Computed values

Crystal, Symmetry, Case, Theory, Calculated electronic gap between occupied and empty levels [eV]
ordered Sn₀.₂Ge₀.₈Te, R3m, "tellurium-site iodine (I_Te) (site 4 of 5), I doping level: 20%", LDA, 0.000